{"formula": "triclinic CuIrO3", "sg": "P-1, #2", "xc": "r²SCAN", "crystallographic density Dx [g cm⁻³]": 9.64, "signed distance to the hull of all other phases (positive above) [meV atom⁻¹]": 61, "crystal binding energy relative to isolated atoms [eV per atom]": 4.73, "D(EF) [per eV per atom]": 0.35}
{"formula": "cubic titanium diselenide", "sg": "Fd-3m, #227", "case": "element: Mg", "xc": "r²SCAN+rVV10", "gravimetric capacity when filled with Mg [mAh/g]": 63}
{"formula": "LaAgRuO4", "sg": "Pmc21", "case": "no spin", "xc": "r²SCAN", "heat of formation [eV per atom]": -1.8}
{"formula": "Mn2Co2Si", "sg": "R-3m", "xc": "r²SCAN", "maximum atomic magnetic moment μ_max [μB]": 3.12, "net magnetization [T]": 0.00, "spin polarization ratio at the Fermi energy (absolute value) [%]": 0.00, "energy change from FM to the most stable non-FM ordering [meV per magnetic atom]": -49}
{"formula": "orthorhombic MnAlZrO5", "sg": "Pbam, #55", "xc": "r²SCAN+U", "average volume per atom [Å³/atom]": 10}
{"formula": "orthorhombic NiIr2O5", "sg": "Pnma, #62", "xc": "r²SCAN+U", "magnetization M [μB/atom]": 0.0}
{"formula": "cubic Cr7Ge", "sg": "Im-3m, #229", "xc": "r²SCAN", "average volume per atom [Å³/atom]": 13}
{"formula": "triclinic NbGe6", "sg": "P-1, #2", "xc": "r²SCAN", "heat of formation [eV per atom]": 0.0}
{"formula": "NaCaAuHgAs2", "sg": "P21/m", "xc": "r²SCAN", "K0 [GPa]": 39}
{"formula": "Hg3Cd4Te6I2", "sg": "Cm", "xc": "r²SCAN+rVV10", "K0 [GPa]": 27}
{"formula": "Nb6Mn6ZnGaSi4", "sg": "C2/m", "case": "(11-1) surface", "xc": "r²SCAN", "surface formation energy [J m-2]": 2.2}
{"formula": "Co2Pd4P", "sg": "P4/mmm", "xc": "r²SCAN", "K0 [GPa]": 177}
{"formula": "Mg2BeO3", "sg": "Cmc21", "xc": "r²SCAN", "average volume per atom [Å³/atom]": 9}
{"formula": "monoclinic In3WN5", "sg": "P2_1, #4", "xc": "r²SCAN", "average volume per atom [Å³/atom]": 17}
{"formula": "V5Ru2Pt3", "sg": "Cmmm", "xc": "r²SCAN", "average volume per atom [Å³/atom]": 14}
{"formula": "trigonal CuMgMnPtSe4", "sg": "P3m1, #156", "xc": "r²SCAN+rVV10", "remark": "the magnetic order is undecided", "magnetization M [μB/atom]": 0.5}
{"formula": "VRu3Si2", "sg": "Cmcm", "case": "(021) surface", "xc": "r²SCAN", "surface formation energy [J m-2]": 1.9}
{"formula": "CuTaO3", "sg": "R-3c", "xc": "r²SCAN", "heat of formation [eV per atom]": -2.2}
{"formula": "orthorhombic Ta2NbO8", "sg": "Cmm2, #35", "xc": "r²SCAN", "average potential for lithium uptake down to 0.05 V [V]": 0.99, "Li storage capacity down to 0.05 V [mAh/g]": 736, "volume change on Li uptake down to 0.05 V [%]": 56}
{"formula": "Co4Pd12S7", "sg": "I-43m", "case": "j: 0.6, double counting: fixed, bands: pbesol, kelvin: 600", "xc": "PBEsol+DMFT at 600 K with J = 0.6 eV and a fixed double counting, paramagnetic", "DMFT gap in the paramagnetic phase [eV]": 0.0, "DFT+DMFT mass enhancement factor": 2.49, "linear specific-heat coefficient γ (DMFT, per f.u.) [mJ/(mol K²)]": 50.6, "DMFT long-time local moment along one axis in the paramagnetic state, maximum over sites [μB]": 1.17, "maximum DMFT instantaneous local moment √⟨m_z²⟩ [μB]": 1.69}
{"formula": "ilmenite-type magnesium metastannate", "xc": "a fit to the RPA's screening (on r²SCAN's bands)", "inverse screening length μ [Å⁻¹]": 1.44}
{"formula": "trigonal dititanium carbide", "sg": "R-3m, #166", "xc": "r²SCAN", "crystallographic density Dx [g cm⁻³]": 4.52, "signed distance to the hull of all other phases (positive above) [meV atom⁻¹]": 20, "crystal binding energy relative to isolated atoms [eV per atom]": 6.39, "D(EF) [per eV per atom]": 0.67}
{"formula": "tetragonal SrSnO", "sg": "P4/nmm, #129", "xc": "r²SCAN", "heat of formation [eV per atom]": -1.8}
{"formula": "trigonal Nb6Mn6BeSi3As2", "sg": "P321, #150", "xc": "r²SCAN", "average volume per atom [Å³/atom]": 15}